| Crystal | System | Theory | Remark | Result |
|---|---|---|---|---|
| amorphous In-Ga-Zn-O (In:Ga:Zn = 1:1:2) | O atom (bonded to 3 Zn; to 1 In and 3 Zn without the defect; 3.37 Å from the defect) at an O vacancy (charge 0; the missing O was bonded to 1 Ga and 3 Zn; nearest metals Ga at 1.4 Å, Zn at 1.7 Å, Zn at 1.7 Å, Zn at 2.3 Å and Zn at 3.3 Å) | HSE06 on r2SCAN geometries | such values missed their lab check; a learned potential made the glass; the sign means little, as η is near 1 | ¹⁷O quadrupolar coupling constant C_Q 2.07 MHz |
| Ga2O3 (amorphous) | O atom (bonded to 3 Ga; 2.67 Å from the defect) at an O vacancy holding one H (charge +1; as H on metal; the missing O was bonded to 3 Ga; nearest metals Ga at 1.7 Å, Ga at 2.1 Å, Ga at 2.3 Å, Ga at 3.3 Å and Ga at 3.3 Å) | DFT (r2SCAN) | such values missed their lab check; a learned potential made the glass | ¹⁷O quadrupolar coupling constant C_Q 6.56 MHz; quadrupolar asymmetry parameter ηQ 0.57 |
| amorphous gallium zinc oxide with an atomic Ga:Zn ratio of 1:2 | O atom (bonded to 1 Ga and 2 Zn; to 1 Ga and 3 Zn without the defect; 3.20 Å from the defect) at interstitial H (charge +1; as a hydroxyl; nearest metals Ga at 2.4 Å, Zn at 2.5 Å, Zn at 2.5 Å, Zn at 2.7 Å and Zn at 2.7 Å) | DFT (r2SCAN) | such values missed their lab check; a learned potential made the glass; includes a lasting rearrangement of the glass | ¹⁷O quadrupolar coupling constant C_Q 3.68 MHz; quadrupolar asymmetry parameter ηQ 0.81 |
| amorphous gallium zinc oxide with an atomic Ga:Zn ratio of 2:1 | O atom (bonded to 2 Ga and 1 Zn; 3.45 Å from the defect) at an O vacancy holding one H (charge +1; as H on metal; the missing O was bonded to 3 Ga; nearest metals Ga at 1.8 Å, Ga at 1.9 Å, Ga at 2.8 Å, Ga at 3.5 Å and Ga at 3.7 Å) | HSE06 on r2SCAN geometries | such values missed their lab check; a learned potential made the glass; includes a lasting rearrangement of the glass | ¹⁷O quadrupolar coupling constant C_Q -5.48 MHz |